First-principles data

crystal  symmetry  system  theory  remark  result
Ga1 In2 S3 Se1  P3m1, no. 156  antimony-for-indium substitution (Sb_In) (6-fold site), substituted fraction x = 1/8  DFT-LDA  -  density of states N(E) averaged over approximately E_F ± 0.4 eV 0.392 states/eV per atom
SnNbS4  P3m1  Al substituting for Nb, 1 in 4  rev-vdW-DF2  -  density of states N(E) averaged over approximately E_F ± 0.4 eV 0.236 states/eV per atom
VTaC2  P4/mmm  neutral N interstitial, 32-atom cell  DFT (PBEsol)  -  density of states N(E) averaged over approximately E_F ± 0.4 eV 0.436 states/eV per atom
C2 Nb1 Ti3  Imm2, no. 44  tantalum-for-titanium substitution (Ta_Ti) (site 2 of 3), 8.33% Ta-doped  WC  -  density of states N(E) averaged over approximately E_F ± 0.4 eV 0.648 states/eV per atom
As1 Ba1 Cu2 P1  I4mm, no. 107  antimony-for-arsenic substitution (Sb_As), substituted fraction x = 1/5  DFT-LDA  -  density of states N(E) averaged over approximately E_F ± 0.4 eV 0.451 states/eV per atom
LuTiB2O6  R-3  -  DFT (PBEsol)  doubtful  density of states N(E) averaged over approximately E_F ± 0.4 eV 0.335 states/eV per atom; DOS spin polarization near E_F 99.10 %
O4 Ti1 W1  Imm2, no. 44  aluminum-for-titanium substitution (Al_Ti), substituted fraction x = 1/4  optB88-vdW  -  density of states N(E) averaged over approximately E_F ± 0.4 eV 0.577 states/eV per atom
Hf2 N6 Ti3 Zr1  P2/m, no. 10  -  DFT (PBE)  -  density of states N(E) averaged over approximately E_F ± 0.4 eV 0.432 states/eV per atom
Hf1 S1 Se1  P-6m2, no. 187  neutral hafnium vacancy (V_Hf) (next to 6 Se), 24 atoms per supercell  SCAN  -  density of states N(E) averaged over approximately E_F ± 0.4 eV 0.268 states/eV per atom
Ag3 Co1  Pm-3m, no. 221  -  RPBE  doubtful  density of states N(E) averaged over approximately E_F ± 0.4 eV 0.630 states/eV per atom; DOS spin polarization near E_F -56.99 %
Cu4 Pt1 Y1  F-43m, no. 216  nickel-for-copper substitution (Ni_Cu), substituted fraction x = 1/16  DFT (PBE)  -  density of states N(E) averaged over approximately E_F ± 0.4 eV 0.476 states/eV per atom
Li4MgHg2Ge  R3m  -  r2SCAN meta-GGA  -  density of states N(E) averaged over approximately E_F ± 0.4 eV 0.230 states/eV per atom
Al3 As2 In1 P1 Sb1  Amm2, no. 38  neutral antisite indium on the aluminum sublattice (In_Al) (next to 2 As, 2 P and 2 Sb), 32 atoms per supercell  DFT-LDA  -  density of states N(E) averaged over approximately E_F ± 0.4 eV 0.382 states/eV per atom
TaSiAs  P4/nmm  -  DFT-LDA  -  density of states N(E) averaged over approximately E_F ± 0.4 eV 0.247 states/eV per atom
C1 N1 Nb1 V1  P3m1, no. 156  neutral hydrogen interstitial (H_i), 36-atom simulation cell, -1.5% equibiaxial strain parallel to (0001)  DFT (PBEsol)  -  density of states N(E) averaged over approximately E_F ± 0.4 eV 0.444 states/eV per atom
SnSi3C2Ge2  R3m  P substituting for C (next to 4 Si), 25% P  DFT (PBEsol)  -  density of states N(E) averaged over approximately E_F ± 0.4 eV 0.190 states/eV per atom
Mo1 Nb1 S2 Se2  P-6m2, no. 187  neutral molybdenum vacancy (V_Mo), 24 atoms per supercell  PBE+D3(BJ)  -  density of states N(E) averaged over approximately E_F ± 0.4 eV 0.780 states/eV per atom
C1 Ge3 Si4  P-43m, no. 215  neutral antisite carbon on the germanium sublattice (C_Ge), 32 atoms per supercell  GFN1-xTB (tight binding)  -  density of states N(E) averaged over approximately E_F ± 0.4 eV 0.135 states/eV per atom
Re2 Zr1  P63/mmc, no. 194  neutral rhenium vacancy (V_Re) (site 1 of 2), 36 atoms per supercell  r2SCAN meta-GGA  doubtful: the average over energy may be far from the value at the Fermi level itself, and can even change the other way  density of states N(E) averaged over approximately E_F ± 0.4 eV 0.809 states/eV per atom
Au5 Sb1  R32, no. 155  -  DFT (PBEsol)  doubtful  density of states N(E) averaged over approximately E_F ± 0.4 eV 0.291 states/eV per atom
HfZrS3O  Amm2  F substituting for O, 1 in 4  DFT (PBE)  -  density of states N(E) averaged over approximately E_F ± 0.4 eV 0.130 states/eV per atom
Hf2Zr3Pb  P-6m2  -  DFT (PBEsol)  -  density of states N(E) averaged over approximately E_F ± 0.4 eV 0.894 states/eV per atom
B1 N1 S2 Ti4  P-3m1, no. 164  neutral titanium vacancy (V_Ti) (6-fold site), 32 atoms per supercell  DFT (PBE)  -  density of states N(E) averaged over approximately E_F ± 0.4 eV 0.421 states/eV per atom
Cu3 Sn1  P63/mmc, no. 194  cadmium-for-tin substitution (Cd_Sn), substituted fraction x = 1/6  DFT-LDA  -  density of states N(E) averaged over approximately E_F ± 0.4 eV 0.285 states/eV per atom